DFT results

RbAcS2 (space group R-3m); the Bethe-Salpeter equation (on r2SCAN's bands); BSE-calculated electron–hole binding energy of the lowest-lying spin-singlet exciton: 0.495 eV; energy of the first bright exciton relative to the lowest singlet exciton: 67 meV; energy difference ΔE between the first non-dark singlet state and the lowest singlet state: 2 meV; total oscillator strength f_tot of the first bright exciton: 3.40 per nm³; polarization-maximized oscillator strength of the lowest bright excitonic transition: 5.1 per nm³; exciton singlet–triplet splitting: 152.3 meV
Ti2Ba2SiO8 (space group Pna21); HSE06; calculated smallest direct gap: 5.57 eV
lithium zirconium nitride (space group P-3m1); r2SCAN; volume per atom: 10.1 Å3/atom
beta-hafnium nitride bromide (space group R-3m); r2SCAN; highest hole effective mass in any crystal direction: 1.85 m_0; separation ΔE between the top valence band and the next lower band at the hole band edge: 0.83 eV; smallest vertical gap to the next band up among states near the conduction band edge: 1.24 eV; smallest separation ΔE_min to the next band for near-edge hole states: 0.70 eV; average in-plane electron effective mass (r2SCAN): 0.60 m_0
potassium tantalum niobium oxide (K2TaNbO6) (space group R3m); r2SCAN+rVV10; calculated smallest direct gap: 2.54 eV
ReO2F2 (space group P4/mmm); r2SCAN+rVV10, from the optical spectrum; free-carrier plasma frequency ω_p: 3.57 eV
Sn2KSbTe4 (space group C2/m); r2SCAN+rVV10; ΔH_f: -0.44 eV atom⁻¹
Ca2Pt (space group Pnma); r2SCAN; volume per atom: 26.0 Å3/atom
vanadium dioxyfluoride (space group Pna21); r2SCAN, of the electrons alone, at long wavelengths; birefringence: 0.478; refr. index: 2.261
sodium dysprosium titanium oxide (NaDyTi2O6) (space group R3); r2SCAN (remark: without LO-TO splitting); highest phonon wavenumber at q = 0 (without LO–TO splitting): 825 cm-1
K2MoO4 (space group C2/m); r2SCAN; high-frequency dielectric constant ε_∞: 2.60; min. optical phonon freq.: 45 cm-1; wavenumber of the highest vibrational mode at the Brillouin zone center with TO–LO splitting: 912 cm-1; vibrational frequency of potassium moving in phase with its own copies: 131 cm-1
CsGeBr3 (space group Pmc21); r2SCAN+rVV10; D_calc: 4.27 g/cm^3; decomposition energy ΔE_d (compound minus competing phases): -25 meV/atom; atomisation energy per atom: 3.09 eV atom⁻¹
Bi2AsS2 (space group C2/m); HSE06; calculated smallest direct gap: 0.63 eV
cesium copper oxide (CsCuO2) (space group Cmcm); HSE06; ΔH_f: -0.94 eV atom⁻¹
CuAgTeBr6 (space group R3); r2SCAN+D4; hole density-of-states effective mass: 8.09 m_0; separation ΔE between the top valence band and the next lower band at the hole band edge: 0.00 eV; smallest separation ΔE_min to the next band for near-edge hole states: 0.00 eV; average in-plane m_h*: 2.10 m_0
rhombohedral Bi2Te3 (space group R-3m); r2SCAN; effective mass of electrons: 0.17 m_0; vs experimental value: electron mass = 0.58 m_e (tetradymite, density-of-states)
cubic Rb2TiF6 (space group Fm-3m); r2SCAN+rVV10; volume per atom: 16.8 Å3/atom
olivine-type sodium lutetium germanate; r2SCAN; total magnetic moment per atom: 0.00 μB per atom
Lu2RuZn intermetallic (space group Amm2); r2SCAN; volume per atom: 20.3 Å3/atom
lithium barium gallium oxide (LiBa2GaO4) (space group Cmc21); r2SCAN; wavenumber of the most intense Raman band: 672 cm-1; scattering efficiency S of the strongest band at Raman shifts above 50 cm⁻¹: 33.4 10⁻⁹ per cm and steradian; combined scattering efficiency of all Raman peaks above 50 cm⁻¹ (longitudinal optical phonons omitted): 290.6 10⁻⁹ per cm and steradian; area fraction of the most intense Raman band among all bands above 50 cm⁻¹ (excluding longitudinal modes): 12 %; ω_max(Γ) without LO-TO splitting: 698 cm-1
brookite titanium dioxide (space group Pbca), temperature: 300; Boltzmann equation in r2SCAN; κ_l,avg at T = 300 K (r²SCAN): 5.6 W/(m·K); minimum principal component of κ_ph(300 K) from the BTE at the r²SCAN level: 5.41 W/(m·K); r2SCAN Boltzmann-transport lattice thermal conductivity anisotropy (highest/lowest direction) at 300 K: 1.09; r2SCAN BTE mode-averaged phonon linewidth normalized by frequency at 300 K: 3.6 %; wave-like tunneling fraction of the lattice thermal conductivity at 300 K from the Boltzmann transport equation with r2SCAN: 17 %; vs experimental value: TiO2 (phase not stated): thermal conductivity = 8.4 W/(m K) (298 K)
barium nitride hydride (space group R-3m); r2SCAN+rVV10; calculated smallest direct gap: 1.62 eV
O3-ScNaO2; a calculation of effective masses (r2SCAN on HSE06's structure, without spin-orbit coupling); hole effective mass in the lightest direction: 1.28 m_0; highest hole effective mass in any crystal direction: 8.55 m_0; separation ΔE between the top valence band and the next lower band at the hole band edge: 0.00 eV; smallest vertical gap to the next band up among states near the conduction band edge: 1.90 eV; smallest separation ΔE_min to the next band for near-edge hole states: 0.00 eV
SrB2H6 (space group R-3); r2SCAN; wavenumber of the most intense Raman band in the 1500–3000 cm⁻¹ region: 2338 cm-1; Raman scattering efficiency of the strongest peak in the 1500–3000 cm⁻¹ range: 477.2 10⁻⁹ per cm and steradian; total Raman efficiency S_tot in the 1500–3000 cm⁻¹ window without LO lines: 873.5 10⁻⁹ per cm and steradian; area of the most intense Raman band in the 1500–3000 cm⁻¹ range as a percentage of the full-spectrum area: 47 %